- NiPtSi in P-62m: MACE-MPA-0 (machine-learned potential) (remark: doubtful: the cell and its end members may not have kept one structure) energy of mixing ΔE_mix (reference states: Pt2Si and Ni2Si, both in space group P-62m) 28.51 meV per atom
- Ni2Pt4Si3 in Amm2: AM05 (remark: doubtful: the cell and its end members may not have kept one structure) energy of mixing ΔE_mix (reference states: Pt2Si and Ni2Si, both in space group P-62m) 56.23 meV per atom